{"formula": "B2 RhZn", "case": "r2SCAN structure", "xc": "LAK", "ρ₀λ figure of merit in the constant-mean-free-path approximation [×10⁻¹⁶ Ω m²]": 7.35}
{"formula": "CaAg", "sg": "Cmcm, No. 63", "xc": "RPBE", "remark": "not checked against measurements", "a-axis ρ₀λ figure of merit in the constant-mean-free-path approximation [×10⁻¹⁶ Ω m²]": 19.8, "ρ₀λ product along b (constant mean free path approximation) [×10⁻¹⁶ Ω m²]": 15.9, "product of bulk resistivity and electron mean free path for current along c, with constant mean free path [×10⁻¹⁶ Ω m²]": 10.8, "ρλ averaged over directions at constant λ [×10⁻¹⁶ Ω m²]": 14.6}
{"formula": "LaIr4B4", "sg": "P4_2/n, No. 86", "case": "r2SCAN structure", "xc": "LAK", "a-axis ρ₀λ figure of merit in the constant-mean-free-path approximation [×10⁻¹⁶ Ω m²]": 53.9, "product of bulk resistivity and electron mean free path for current along c, with constant mean free path [×10⁻¹⁶ Ω m²]": 15.6, "ρλ product (constant mean free path, from the direction-averaged conductivity) [×10⁻¹⁶ Ω m²]": 29.7}
{"formula": "YPd2Ge", "sg": "Pnma, No. 62", "case": "r2SCAN structure, axes c < b < a", "xc": "r2SCAN+SOC", "a-axis ρ₀λ figure of merit in the constant-mean-free-path approximation [×10⁻¹⁶ Ω m²]": 35.3, "ρ₀λ product along b (constant mean free path approximation) [×10⁻¹⁶ Ω m²]": 23.4, "product of bulk resistivity and electron mean free path for current along c, with constant mean free path [×10⁻¹⁶ Ω m²]": 49.1, "ρλ product (constant mean free path, from the direction-averaged conductivity) [×10⁻¹⁶ Ω m²]": 32.8}
{"formula": "AlB2-type LuB2", "sg": "P6/mmm", "case": "r2SCAN structure", "xc": "LAK", "a-axis ρ₀λ figure of merit in the constant-mean-free-path approximation [×10⁻¹⁶ Ω m²]": 10.7, "product of bulk resistivity and electron mean free path for current along c, with constant mean free path [×10⁻¹⁶ Ω m²]": 12.6, "ρλ product (constant mean free path, from the direction-averaged conductivity) [×10⁻¹⁶ Ω m²]": 11.3}
{"formula": "NbNiAs2", "sg": "Pnma, No. 62", "case": "r2SCAN structure, axes b < a < c", "xc": "LAK", "a-axis ρ₀λ figure of merit in the constant-mean-free-path approximation [×10⁻¹⁶ Ω m²]": 23.5, "ρ₀λ product along b (constant mean free path approximation) [×10⁻¹⁶ Ω m²]": 21.4, "product of bulk resistivity and electron mean free path for current along c, with constant mean free path [×10⁻¹⁶ Ω m²]": 30.4, "ρλ product (constant mean free path, from the direction-averaged conductivity) [×10⁻¹⁶ Ω m²]": 24.6}
{"formula": "Nb5Si3B", "sg": "P6_3/mcm, No. 193", "case": "r2SCAN structure", "xc": "r2SCAN+SOC", "a-axis ρ₀λ figure of merit in the constant-mean-free-path approximation [×10⁻¹⁶ Ω m²]": 18.1, "product of bulk resistivity and electron mean free path for current along c, with constant mean free path [×10⁻¹⁶ Ω m²]": 15.1, "ρλ product (constant mean free path, from the direction-averaged conductivity) [×10⁻¹⁶ Ω m²]": 17.0}
{"formula": "Pt2CdZn", "sg": "P4/mmm", "xc": "DFT-HSE06", "remark": "not checked against measurements", "a-axis ρ₀λ figure of merit in the constant-mean-free-path approximation [×10⁻¹⁶ Ω m²]": 13.9, "product of bulk resistivity and electron mean free path for current along c, with constant mean free path [×10⁻¹⁶ Ω m²]": 9.41, "ρλ averaged over directions at constant λ [×10⁻¹⁶ Ω m²]": 12.0}
{"formula": "YRh3Si2", "sg": "P6/mmm", "case": "r2SCAN structure", "xc": "r2SCAN+SOC", "a-axis ρ₀λ figure of merit in the constant-mean-free-path approximation [×10⁻¹⁶ Ω m²]": 38.9, "product of bulk resistivity and electron mean free path for current along c, with constant mean free path [×10⁻¹⁶ Ω m²]": 7.92, "ρλ product (constant mean free path, from the direction-averaged conductivity) [×10⁻¹⁶ Ω m²]": 16.9}
{"formula": "LiAg2Ge", "sg": "Fm-3m", "case": "r2SCAN structure", "xc": "DFT-r2SCAN", "ρ₀λ figure of merit in the constant-mean-free-path approximation [×10⁻¹⁶ Ω m²]": 11.8}
{"formula": "stage-1 LiC6", "xc": "DFT-PBEsol", "remark": "not checked against measurements", "a-axis ρ₀λ figure of merit in the constant-mean-free-path approximation [×10⁻¹⁶ Ω m²]": 9.47, "product of bulk resistivity and electron mean free path for current along c, with constant mean free path [×10⁻¹⁶ Ω m²]": 37.7, "ρλ averaged over directions at constant λ [×10⁻¹⁶ Ω m²]": 12.6}
{"formula": "LiIrGa2", "sg": "Fm-3m, No. 225", "xc": "r2SCAN+SOC", "remark": "not checked against measurements", "ρ₀λ figure of merit in the constant-mean-free-path approximation [×10⁻¹⁶ Ω m²]": 8.69}